Calculated properties

[GW (G0W0 from r2SCAN)] trigonal Cd4Zn2Se5Te in P3m1, under an applied pressure of 0.5 GPa: calculated E_gap = 0.92 eV
[r2SCAN] trigonal Pb2GeSi9 in P3m1: heat of formation = 0.23 eV per atom
[LDA] triclinic RbCdYBr3Cl3 in P1 (remark: doubtful: it includes the strain energy of another functional's geometry): heat of formation = -1.89 eV per atom
[r2SCAN] monoclinic Bi2Si2O7 in C2/m: shortest O–X distance (X in the first shell) = 1.624 angstrom, d_max from O to its first coordination shell = 1.643 angstrom
[vdW-DF-cx] tetragonal CaAgSbO4 in I-4 (remark: doubtful: it relaxed to a cell whose proportions differ from the given one's by over 8%): heat of formation = -1.41 eV per atom
[r2SCAN] orthorhombic Sc3CoPd2Ag3Zn3 in Imm2: mean density of states in a window of roughly ±0.4 eV centred on EF = 0.501 states/eV per atom, near-EF spin polarization = 0.77 %, highest phonon frequency at q = 0 for the cell used in the calculation = 243.6 cm-1, maximum local spin moment = 1.672 Bohr magnetons, enthalpy of mixing ΔH_mix from the F-43m end members ScPdAgZn and ScCoAgZn = -2.879 meV per atom
[HSE06] MgZn3S2Te2 in C2, +1.6% uniaxial strain along [100] (remark: without LO-TO splitting): top zone-centre optical mode = 343 cm-1
[PBEsol+SOC] trigonal CaZn2P2 in P-3m1: me* = 0.32 m0
[TASK] orthorhombic GdScO3, [100] axis strained uniaxially by +3%: maximum local spin moment = 6.752 Bohr magnetons
[PBEsol] hexagonal Ta4ZnC2P in P-6m2: heat of formation = -0.64 eV per atom
[HSE06] cubic ZrCo3B in Pm-3m: heat of formation = -0.08 eV per atom
[PBEsol] RbLiH2I4 in I222: calculated smallest direct gap = 3.752 eV